Calculated properties

[r2SCAN+U] NiCr3O6 (R3): bulk modulus B = 227 GPa
[r2SCAN+U] TlFe2SnO6 (P1): mean atomic volume = 11.8 Å3/atom
[r2SCAN+rVV10] hexagonal Au2Sr2SbAs (P-6m2): mean Bader effective charge QB of Sr = 1.46 e, mean Bader effective charge QB of Au = -0.81 e, mean Bader effective charge QB of Sb = -0.50 e, mean Bader effective charge QB of As = -0.81 e
[DFT-r2SCAN] trigonal MgNa2Rb3F9 (P-3m1): size of the Mg NMR quadrupolar coupling CQ = 0.638 MHz, highest Mg NQR frequency = 0.192 MHz
[DFT-r2SCAN] triclinic Al3Na7O8 (P-1): C11 = 128 GPa, C12 = 43.1 GPa, C13 = 39.6 GPa, C22 = 126 GPa, C23 = 40.6 GPa, C33 = 117 GPa
[DFT-r2SCAN] orthorhombic PtPd3 (Cmmm): mean atoms-in-molecules (AIM) basin volume for Pd = 14.5 Å3, mean atoms-in-molecules (AIM) basin volume for Pt = 16.6 Å3
[r2SCAN+rVV10] FrRbTiSe3 (C2/m): 4p-projected electron count per Rb site in the occupied bands = 6.0, centroid of the occupied Rb 4p PDOS (E_VBM = 0) = -10.11 eV, 3d-projected electron count per Ti site in the occupied bands = 2.7, centroid of the occupied Ti 3d PDOS (E_VBM = 0) = -1.56 eV, 4p-projected electron count per Se site in the occupied bands = 4.9, centroid of the occupied Se 4p PDOS (E_VBM = 0) = -1.29 eV
[DFT-r2SCAN] CaLaPdGa (Amm2): 4s-projected electron count per Ga site in the occupied bands = 1.4, occupied Ga 4s band center relative to the Fermi level = -6.10 eV, 4p-projected electron count per Ga site in the occupied bands = 2.6, occupied Ga 4p band center relative to the Fermi level = -1.65 eV
[DFT-r2SCAN] orthorhombic LaBN (Cmcm): C_abs/V of a small sphere in water (400–700 nm) = 21 μm²/μm³, C_abs/V of a small sphere in water (700–1350 nm) = 12 μm²/μm³
[DFT-r2SCAN] Na3Sc2ZrO6 (C2/m): formation energy per atom = -2.95 eV atom⁻¹
[r2SCAN shifted to the HSE06 gap] orthorhombic Cu5BiS4 (Pmmn): n (E ∥ a, λ = 589 nm) = 3.65, index of refraction for b-polarized light (589 nm) = 3.92, n (E ∥ c, λ = 589 nm) = 3.55
[DFT-r2SCAN] cubic NiMg (Pm-3m): interband imaginary permittivity ε″ at 3 eV = 10, interband imaginary permittivity ε″ at 5 eV = 3.1
[DFT-r2SCAN] Ti3W (P21/m): bulk modulus B = 137 GPa
[DFT-r2SCAN] monoclinic RuCd2MgO6 (P21/c): Cd-4d N(EF) per eV per Cd atom = 0.034, Ru-4d N(EF) per eV per Ru atom = 1.23, O-2p N(EF) per eV per O atom = 0.38
[DFT-HSE06] Li2CaThCl8 (P-1): calculated lowest direct bandgap = 5.76 eV, calculated energy gap including spin-orbit interaction = 5.65 eV, calculated minimum vertical band gap in the presence of SOC = 5.75 eV
[r2SCAN+rVV10] InGa3As4 (P-43m): 5s-projected electron count per In site in the occupied bands = 1.0, centroid of the occupied In 5s PDOS (E_VBM = 0) = -5.98 eV, 5p-projected electron count per In site in the occupied bands = 1.7, 4s-projected electron count per Ga site in the occupied bands = 1.1, centroid of the occupied Ga 4s PDOS (E_VBM = 0) = -7.00 eV, 4p-projected electron count per Ga site in the occupied bands = 1.8
[DFT-r2SCAN] monoclinic Ni6CoNb (C2/m): mean Bader effective charge QB of Nb = 1.27 e, mean Bader effective charge QB of Co = 0.26 e, mean Bader effective charge QB of Ni = -0.25 e
[r2SCAN+rVV10] rhombohedral BiAc3Rb4S8 (R-3m): formation energy per atom = -1.86 eV atom⁻¹
[r2SCAN+U] trigonal Al2NiLa3O9 (P321): d(log moment)/d(log volume) = 1.34, B = 190 GPa
[r2SCAN+rVV10] RbTl5Br6 (C2/m): 4p-projected electron count per Rb site in the occupied bands = 6.0, centroid of the occupied Rb 4p PDOS (E_VBM = 0) = -9.90 eV, 6s-projected electron count per Tl site in the occupied bands = 2.0, centroid of the occupied Tl 6s PDOS (E_VBM = 0) = -3.74 eV, 6p-projected electron count per Tl site in the occupied bands = 0.8, 4p-projected electron count per Br site in the occupied bands = 5.4
[DFT-HSE06] orthorhombic K2FeSO4F3 (Pbcn): magnitude of the largest Fe magnetic moment within atomic spheres = 4.05 μB, magnitude of the largest F magnetic moment within atomic spheres = 0.12 μB
[DFT-r2SCAN] orthorhombic Ga3Pd5 (Cmmm): shear elastic modulus = 52.0 GPa, tensile modulus = 141 GPa, lateral contraction ratio ν = 0.36, mass density = 10.6 g/cm3, B = 165 GPa, universal elastic anisotropy (AU) = 0.37
[DFT-r2SCAN] tetragonal ZnPt3Y2Si4 (P-4m2): unscreened plasma energy of the conduction electrons = 4.97 eV, lowest of the three principal unscreened plasma energies = 3.13 eV, lowest plasmon energy ħω_pl = 17.56 eV, fraction of incident sunlight absorbed by an opaque specimen = 44 %, luminous transmittance of a 10 nm thick film = 37 %, spectral extent of optical hyperbolicity = 0.00 eV
[DFT-r2SCAN] tetragonal Bi4Pd15La (P4/mmm): nearest-neighbour Pd–Pd distance = 2.86 Å, dNN(Pd–Bi) = 2.87 Å, dNN(La–Pd) = 2.93 Å